Simulation summary

Task: estimate the HSE06 result for polar orthorhombic (space group No. 29) ZrO2 co-substituted with Y (6.25% of cation sites) and Ti (3.12% of cation sites) plus compensating O-site vacancies (1.56% of O sites) (σ = 0, single SQS configuration, Zr29Y2TiO63).
Answer: one third of the trace of the static dielectric tensor at fixed strain 28.1, κ along the long axis a (static, fixed strain) 21.2, b-axis static k value at fixed strain 27.8 and static relative permittivity εr along the polar c-axis at constant strain 35.3

Q: What does LDA give for anatase TiO2 with 1 La for Ti and 1 Cl for O in 8 formula units (lowest arrangement found, stress-free, space group Cm, the ideal anatase cell's axes a ≤ b, single domain at 0 K and fixed strain) (remark: the same calculation in r2SCAN+rVV10 missed its lab check; the anatase cell is partly reconstructed; a very soft mode makes the permittivity uncertain along one axis; its symmetry isn't settled)?
A: The orientationally averaged static dielectric constant is 29.1, the εa(0) is 40.2, the static dielectric constant along b is 24.0 and the c-axis static dielectric constant is 23.3.

Task: estimate the HSE06 result for tetragonal Hf0.5Zr0.5O2 in P42/nmc with La at 3.12% and Y at 3.12% of the cation sites and O vacancies at 1.56% of the O sites for charge neutrality (σ = 0, single SQS configuration, Hf15Zr15LaYO63) (remark: the same calculation in r2SCAN+rVV10 missed its lab check; the tetragonal cell is distorted, and is tetragonal only on average; the cell is held, and may deform if free; linear only in small fields).
Answer: one third of the trace of the static dielectric tensor at fixed strain 38.8, lowest eigenvalue of the clamped static dielectric tensor 20.9, middle eigenvalue of the static dielectric tensor at fixed strain 41.8 and maximum principal static dielectric constant, strain-clamped 53.8

Task: estimate the LDA result for the P21/c monoclinic phase of ZrO2 with Lu dopants on 3.12% of cation sites and Nb co-dopants on 3.12% (σ = 0, single SQS configuration, Zr30LuNbO64).
Answer: one third of the trace of the static dielectric tensor at fixed strain 19.8, lowest eigenvalue of the clamped static dielectric tensor 16.0, middle eigenvalue of the static dielectric tensor at fixed strain 20.7 and maximum principal static dielectric constant, strain-clamped 22.6

Q: What does r2SCAN give for tetragonal P42/nmc ZrO2 (epitaxially strained to the (111) plane of the polar phase at -1% biaxial strain, in its own lowest-energy orientation) (remark: the same calculation in r2SCAN+rVV10 missed its lab check)?
A: The one third of the trace of the static dielectric tensor at fixed strain is 59.7, the static ε^S33 in the film frame, fourfold axis at ~55° to the film normal is 80.4, the lowest eigenvalue of the clamped static dielectric tensor is 18.0, the middle eigenvalue of the static dielectric tensor at fixed strain is 53.0 and the maximum principal static dielectric constant, strain-clamped is 108.3.

Task: estimate the r2SCAN+rVV10 result for monoclinic (P21/c) ZrO2 with Sr on 3.12% of the cation sites and compensating vacancies on 1.56% of the O sites (clamped to the polar phase's (001) plane at +1% biaxial strain, in its own lowest orientation, one quasi-random Zr31SrO63 cell) (remark: not checked against measurements).
Answer: one third of the trace of the static dielectric tensor at fixed strain 20.6, clamped out-of-plane static dielectric constant with the long axis normal to the film and the 2-fold axis in-plane 17.1, ⟨ε∞⟩ 4.86, lowest eigenvalue of the clamped static dielectric tensor 16.8, middle eigenvalue of the static dielectric tensor at fixed strain 22.3 and maximum principal static dielectric constant, strain-clamped 22.7

Q: What does LDA give for monoclinic (P21/c) Hf0.25Zr0.75O2 with uncompensated vacancies on 3.12% of the O sites (stress-free, one quasi-random Zr24Hf8O62 cell) (remark: not checked against measurements)?
A: The one third of the trace of the static dielectric tensor at fixed strain is 19.6, the ⟨ε∞⟩ is 6.04, the lowest eigenvalue of the clamped static dielectric tensor is 15.9, the middle eigenvalue of the static dielectric tensor at fixed strain is 20.6 and the maximum principal static dielectric constant, strain-clamped is 22.4.

Q: What does r2SCAN+rVV10 with PBEsol's Born charges and ε∞ give for (K, Ta) co-doped Ruddlesden-Popper Sr2TiO4 (1 K on Sr sites and 1 Ta on Ti sites per 4 formula units) (lowest arrangement found, stress-free, space group Pmm2, the ideal Ruddlesden-Popper cell's axes a ≤ b, single domain at 0 K and fixed strain) (remark: this method missed its lab check)?
A: The orientationally averaged static dielectric constant is 59.1, the εa(0) is 80.4, the static dielectric constant along b is 80.4 and the c-axis static dielectric constant is 16.6.

Q: What does r2SCAN give for P42/nmc tetragonal ZrO2, La on 6.25% of cation sites, compensating O vacancies on 1.56% of O sites (εxx = εyy = -3% referred to the polar phase's (111) plane, this phase's own lowest-energy orientation, one SQS realization, Zr30La2O63) (remark: the same calculation in r2SCAN+rVV10 missed its lab check; the tetragonal cell is distorted, and is tetragonal only on average; functionals disagree widely)?
A: The one third of the trace of the static dielectric tensor at fixed strain is 34.8, the static ε^S33 in the film frame, fourfold axis at ~55° to the film normal is 38.8, the lowest eigenvalue of the clamped static dielectric tensor is 18.3, the middle eigenvalue of the static dielectric tensor at fixed strain is 34.2 and the maximum principal static dielectric constant, strain-clamped is 51.9.

Task: estimate the r2SCAN+rVV10 with PBEsol's Born charges and ε∞ result for a (001) superlattice of rutile TiO2 and GeO2 (3 and 1 cation planes in turn, stress-free, space group Amm2, the ideal rutile cell's axes a ≤ b, single domain at 0 K and fixed strain) (remark: this method missed its lab check; the cell is polar, so this may be a frozen ferroelectric's response; undoped rutile TiO2 comes out much too soft).
Answer: orientationally averaged static dielectric constant 79.3, total (electronic + ionic) out-of-plane dielectric constant 107, εa(0) 65.3, static dielectric constant along b 65.3 and c-axis static dielectric constant 107

Q: What does r2SCAN give for Ga-doped monoclinic Hf0.5Zr0.5O2 (P21/c) with Ga on 6.25% of cation sites and charge-compensating vacancies on 1.56% of O sites (σ = 0, single SQS configuration, Hf15Zr15Ga2O63)?
A: The one third of the trace of the static dielectric tensor at fixed strain is 18.6, the lowest eigenvalue of the clamped static dielectric tensor is 15.7, the middle eigenvalue of the static dielectric tensor at fixed strain is 19.3 and the maximum principal static dielectric constant, strain-clamped is 20.9.

Q: What does PBEsol give for Sr2TiO4 (Ruddlesden-Popper) ((001) film clamped to the lattice of SrVO3, space group I4/mmm, the ideal Ruddlesden-Popper cell's axes a ≤ b, single domain at 0 K and fixed strain) (remark: the same calculation in r2SCAN+rVV10 missed its lab check)?
A: The orientationally averaged static dielectric constant is 42.0, the out-of-plane static κ is 22.3, the εa(0) is 51.8, the static dielectric constant along b is 51.8 and the c-axis static dielectric constant is 22.3.

Q: What does r2SCAN give for monoclinic (P21/c) Hf0.5Zr0.5O2 with Y on 12.5% of the cation sites and compensating vacancies on 3.12% of the O sites (clamped to the polar phase's (001) plane at +2% biaxial strain, in its own lowest orientation, one quasi-random Hf14Zr14Y4O62 cell) (remark: not checked against measurements)?
A: The one third of the trace of the static dielectric tensor at fixed strain is 18.6, the strain-clamped static permittivity along the film normal, with both the long axis and the twofold axis in the plane of the film is 20.6, the ⟨ε∞⟩ is 4.54, the lowest eigenvalue of the clamped static dielectric tensor is 16.2, the middle eigenvalue of the static dielectric tensor at fixed strain is 18.8 and the maximum principal static dielectric constant, strain-clamped is 20.7.

Task: estimate the PBEsol result for monoclinic (P21/c) Hf0.5Zr0.5O2 with N on 1.56% of the anion sites and F on 1.56% of the anion sites (stress-free, one quasi-random Hf16Zr16O62NF cell).
Answer: one third of the trace of the static dielectric tensor at fixed strain 19.2, lowest eigenvalue of the clamped static dielectric tensor 16.0, middle eigenvalue of the static dielectric tensor at fixed strain 20.0 and maximum principal static dielectric constant, strain-clamped 21.7

Q: What does LDA give for Y-doped monoclinic Hf0.25Zr0.75O2 (P21/c) with Y on 12.5% of cation sites and charge-compensating vacancies on 3.12% of O sites (σ = 0, single SQS configuration, Zr21Hf7Y4O62)?
A: The one third of the trace of the static dielectric tensor at fixed strain is 18.5, the lowest eigenvalue of the clamped static dielectric tensor is 16.0, the middle eigenvalue of the static dielectric tensor at fixed strain is 18.9 and the maximum principal static dielectric constant, strain-clamped is 20.6.

Task: estimate the LDA result for a rutile TiO2/GeO2 (001) superlattice (single-domain P-421m phase at 0 K, repeating sequence of 2 and 2 cation layers, strain clamped at the stress-free state, undistorted rutile axes with a ≤ b) (remark: the same calculation in r2SCAN+rVV10 missed its lab check; undoped rutile TiO2 comes out much too soft).
Answer: orientationally averaged static dielectric constant 120, total (electronic + ionic) out-of-plane dielectric constant 29.2, εa(0) 166, static dielectric constant along b 166 and c-axis static dielectric constant 29.2